Simulation summary

amorphous InGaZnO4, O atom (bonded to 1 In, 1 Ga and 1 Zn; 3.03 Å from the defect) at interstitial H (charge -1; as H on metal; nearest metals Zn at 1.7 Å, Ga at 1.7 Å, Ga at 3.1 Å, In at 3.4 Å and In at 3.4 Å); DFT (r2SCAN) (remark: not checked against measurements; a learned potential made the glass; usually not the lowest form at this charge; includes a lasting rearrangement of the glass; without the cell's charged background, about 0.2 eV higher per unit of positive charge; with the core hole its sign may differ); initial-state O 1s core-level binding energy shift relative to the O average in the defect-free film: 0.33 eV; initial-state chemical shift of the O 1s XPS binding energy from the same atom's defect-free value: -0.06 eV
OH-terminated amorphous HfO2 (6.7 OH nm⁻²), methoxo(methyl)bis(methylcyclopentadienyl)hafnium adsorbed on a full inhibitor layer of (dimethylamino)trimethylsilane (bound by SiMe3(NMe2) + H* → SiC3H9* + C2H7N; 2.5 per nm²), less one molecule per cell,, 1.19 nm² cell; HSE06-D3(BJ)//r²SCAN+rVV10 (remark: not checked against measurements; one patch of a glass that a learned potential made); molecular adsorption energy, E(surface + molecule) − E(surface) − E(molecule): -1.38 eV
gas-phase dissociative electron attachment e⁻ + TiMeF3 → TiF3 + CH3⁻; CCSD(T)//ωB97X-D3(BJ) (remark: not checked against measurements); thermodynamic threshold (T = 0 K): 2.46 eV
near-interface Si dangling-bond defect (two Ge neighbors, one O neighbor) in HfO2/SiO2/strained Si0.75Ge0.25(001) (lattice-matched in plane to Si), 0.4 Å into the Si0.75Ge0.25 from interface 4, the lower (001) face of Si0.75Ge0.25 against SiO2, total charge 0, reaction: Si-H + H2O → Si-OH + H2; DFT (r2SCAN) (remark: one path at one site in one model; the products have a lower arrangement; not checked against measurements); final-state energy minus the summed energies of the separate neutral passivated site and gas-phase H2O molecule: -0.38 eV